[hybrid DFT (HSE06)] Cd₂O₄SnZn in #99 (remark: doubtful: the step to a band edge, which was taken from another method's bands, may not hold here): theoretical band-gap energy = 0.69 eV
[DFT (PBEsol)] rutile GeO₂ in #136, at 15 GPa: cell length a = 4.324 Å, c lattice constant = 2.857 Å, ρ = 6.506 g/cm3, avg. NN distance rNN = 1.862 Å, shortest Ge nearest-neighbour distance = 1.862 Å, maximum first-shell bond length around germanium = 1.863 Å [observed: GeO2 (rutile structure, P42/mnm) at ambient pressure: density 6.279 g/cm³ (298 K); GeO2 (rutile, P42/mnm) at ambient pressure: a = 4.394, c = 2.852 Å]